Simulation summary

We ran DFT-PBEsol on the (11-20) AlB2-type CaGa2 surface (P6/mmm) (6.5 Å film) (remark: doubtful: it includes the strain energy of another functional's geometry) and found that its surface energy σ is 1.1 J/m². When the (001) Hf2ZrC3 surface (Immm) (19.5 Å film) is calculated with DFT (LDA), the surface energy σ is 4.1 J/m². We ran AM05 on the (11-20) surface of Ti2Pt2GeSi (R3m) (8.3 Å film) (remark: doubtful: it includes the strain energy of another functional's geometry) and found that its surface energy σ is 2.3 J/m². When the (11-20) surface of In3Al2PAs4 (R3m) (8.4 Å film) is calculated with SCAN (remark: doubtful: it includes the strain energy of another functional's geometry), the surface energy σ is 0.6 J/m².